DFT results

[AM05] tetragonal Al3 Pd1 Sr1 (I4mm): formation energy = -0.48 eV per atom
[AM05] hexagonal Co1 Mo1 N2 (P63mc) (remark: doubtful: it includes the strain energy of another functional's geometry): formation energy = -0.35 eV per atom
[PET-OMat-S (machine-learned potential)] Pb4GeSn3 (P2): formation energy = 0.19 eV per atom
[LDA] Ga2Al3P3As2 (R3m) (remark: doubtful: it includes the strain energy of another functional's geometry): formation energy = -0.49 eV per atom
[SCAN] cubic Au1 Li1 Tl1 Y1 (F-43m): formation energy = -0.74 eV per atom
[MACE-MPA-0 (machine-learned potential)] rhombohedral B2 Ca1 O6 Zr1 (R-3c): formation energy = -3.07 eV per atom
[r2SCAN] monoclinic Nb2 Pd1 S4 Se2 (C2/m) (remark: doubtful: it includes the strain energy of another functional's geometry): formation energy = -0.93 eV per atom
[MACE-MPA-0 (machine-learned potential)] Sr2Ca4Te3Se3 (C2/m): formation energy = -1.85 eV per atom
[PET-OMAD-S (machine-learned potential)] tetragonal Cu1 La4 Zn1 (P4/mmm) (remark: doubtful: it relaxed to a cell whose proportions differ from the given one's by over 8%): formation energy = -0.25 eV per atom
[PBEsol] trigonal Ir2 Mg1 Sn2 (P-3m1): formation energy = -0.31 eV per atom
[MACE-MPA-0 (machine-learned potential)] orthorhombic Al5 Ti2 W1 (Pmmm): formation energy = -0.32 eV per atom
[PET-OMat-S (machine-learned potential)] orthorhombic Au1 Cu1 Ni2 (Cmmm): formation energy = 0.10 eV per atom
[HSE06] PtAl6Ge2 (P-62m) (remark: doubtful: it includes the strain energy of another functional's geometry): formation energy = -0.31 eV per atom
[PBEsol] orthorhombic Se3 Te1 Zn4 (Pmm2): formation energy = -0.59 eV per atom
[LDA] tetragonal Al1 Co1 Mn1 (P4/nmm): formation energy = -0.31 eV per atom
[rev-vdW-DF2] monoclinic Ac1 La2 Na3 Te6 (C2/m) (remark: doubtful: it includes the strain energy of another functional's geometry): formation energy = -1.40 eV per atom
[PBEsol] HfRu4VN6 (P3m1): formation energy = -0.13 eV per atom
[PBEsol] orthorhombic Ga1 In4 N5 (Imm2): formation energy = -0.08 eV per atom
[TM] tetragonal Cu3 Hf2 Sc1 (P4/mmm) (remark: doubtful: the cell isn't fully relaxed): formation energy = -0.11 eV per atom
[PBEsol] trigonal Al1 N6 Sc5 (P-3m1): formation energy = -1.95 eV per atom
[revTPSS] monoclinic C1 N2 Nb1 Ta2 (Cm) (remark: doubtful: it includes the strain energy of another functional's geometry): formation energy = -0.94 eV per atom
[r2SCAN] trigonal As3 Ga4 In2 P3 (P3m1): formation energy = -0.42 eV per atom
[PET-OMat-S (machine-learned potential)] tetragonal Ga1 Si1 Sr1 Zn2 (I4mm): formation energy = -0.35 eV per atom
[PET-MAD-S 1.6 (machine-learned potential)] monoclinic Br2 Cl3 In3 Na2 (Cm): formation energy = -1.31 eV per atom
[PBEsol] monoclinic Al1 Ga1 P2 (P2/m): formation energy = -0.28 eV per atom
[r2SCAN+D3(BJ)] orthorhombic Ca1 Se3 (Aea2) (remark: doubtful: it includes the strain energy of another functional's geometry): formation energy = -1.06 eV per atom
[LDA] tetragonal Ga1 In1 Pd2 (P4/mmm): formation energy = -0.59 eV per atom
[MACE-MPA-0 (machine-learned potential)] Zr3ZnPtNiAl3 (P-6): formation energy = -0.71 eV per atom
[HSE06] tetragonal Ba1 N1 O1 Y1 (P4/mmm): formation energy = -1.86 eV per atom
[rSCAN] cubic Au1 Cu1 In1 Zr1 (F-43m): formation energy = -0.38 eV per atom
[rVV10] monoclinic Ga2 Te5 (C2/m): formation energy = -0.21 eV per atom
[LDA] monoclinic Ge2 Lu2 O7 (C2/m) (remark: doubtful: it includes the strain energy of another functional's geometry): formation energy = -2.89 eV per atom